DFT results

Compound & Functional & B-P bond length in the first product (bond formed by the reaction) [Å] & Mayer's bond order for the new boron-phosphorus bond in the first-listed product & q$_{Hirshfeld}$(B) in product 1 [e] & H–Cl internuclear separation for the new bond in the second-listed product [Å] & H-Cl Mayer BO (bond formed, product 2) \\
\hline
homogeneous gas-phase protolytic reaction between BCl$_3$ and PH$_3$ producing BCl$_2$PH$_2$ and HCl & ωB97X-D3(BJ) & 1.90 & 1.21 & 0.10 & 1.28 & 0.99 \\